Computed values

According to MACE-MPA-0 (machine-learned potential), WMoC (Pnc2) (+3% uniaxial strain along [100]) has a volume of 12.7 Å³ per atom.